{"compound": "Ag5In3Sb4", "space_group": "Pmm2, #25", "system": "biaxially strained by -1.6% in the (001) plane", "method": "revPBE", "DOS within ~0.4 eV of EF [states/eV per atom]": 0.372}
{"compound": "tetragonal Ta5Si3", "method": "PBE", "DOS within ~0.4 eV of EF [states/eV per atom]": 0.366}
{"compound": "ZrTi9Ge6", "space_group": "Amm2", "system": "+1.6% biaxial strain in the (010) plane", "method": "PBEsol", "DOS within ~0.4 eV of EF [states/eV per atom]": 0.757, "elastic strain energy [meV atom⁻¹]": 5.594, "half-trace of the in-plane stress tensor (compression negative) [GPa]": 3.986}
{"compound": "CrV4TaO12", "space_group": "Cmmm, #65", "method": "r2SCAN", "DOS within ~0.4 eV of EF [states/eV per atom]": 0.330, "degree of spin polarisation around EF [%]": 99.93, "max. atomic spin moment ms [μ_B]": 2.789}